Calculated properties

- zinc-blende CdSe: rSCAN (remark: doubtful: it includes the strain energy of another functional's geometry) energy relative to the NiAs type structure -144.3 meV/atom
- HfPo [Fm-3m]: WC (remark: doubtful: it includes the strain energy of another functional's geometry) energy relative to the NiAs type structure 429.2 meV/atom
- SnTe [P6$_{3}$/mmc], wurtzite input cell: SevenNet-l3i5 (machine-learned potential) energy relative to the NiAs type structure 75.88 meV/atom
- NbS [P63/mmc], started as wurtzite: PET-MAD-S 1.6 (machine-learned potential) energy relative to the NiAs type structure 425.7 meV/atom